First-principles data

compound, symmetry, theory, result
Au8Ga2Sn, C2/m, r²SCAN, Au-5d N(EF) per eV per Au atom 0.11; Ga-4s N(EF) per eV per Ga atom 0.14; Ga-4p N(EF) per eV per Ga atom 0.43; Sn-5s N(EF) per eV per Sn atom 0.16; Sn-5p N(EF) per eV per Sn atom 0.46
YTe₂, P4/nmm, r2SCAN+rVV10, Y-4d N(EF) per eV per Y atom 0.096; Te-5s N(EF) per eV per Te atom 0.011; Te-5p N(EF) per eV per Te atom 0.17
HfNiZn5, P4/mmm, r²SCAN, Hf-5d N(EF) per eV per Hf atom 0.97; Ni-3d N(EF) per eV per Ni atom 0.38; Zn-3d N(EF) per eV per Zn atom 0.009
Gd₂RhGa₄Ge₂, I4/mmm, r²SCAN, Ge-4p N(EF) per eV per Ge atom 0.28
Rh2SnAs, P21/c, r²SCAN, Rh-4d N(EF) per eV per Rh atom 0.20; Sn-5s N(EF) per eV per Sn atom 0.023; Sn-5p N(EF) per eV per Sn atom 0.097; As-4s N(EF) per eV per As atom 0.025; As-4p N(EF) per eV per As atom 0.14
RhPt₆Ge, Fmmm, r²SCAN, Rh-4d N(EF) per eV per Rh atom 1.79; Pt-5d N(EF) per eV per Pt atom 0.99; Ge-4s N(EF) per eV per Ge atom 0.13; Ge-4p N(EF) per eV per Ge atom 0.11
SrCu4Ga2, I4/mcm, r²SCAN, Sr-4d N(EF) per eV per Sr atom 0.49; Cu-3d N(EF) per eV per Cu atom 0.13; Ga-4s N(EF) per eV per Ga atom 0.047; Ga-4p N(EF) per eV per Ga atom 0.63
YPdZn, P6̄2m, r²SCAN, Y-4d N(EF) per eV per Y atom 1.20; Pd-4d N(EF) per eV per Pd atom 0.16; Zn-3d N(EF) per eV per Zn atom 0.008